r²SCAN+rVV10 predicts that NaCa3MgOs2Si2 in #129 has a magnetic moment of 0.00 μB/atom.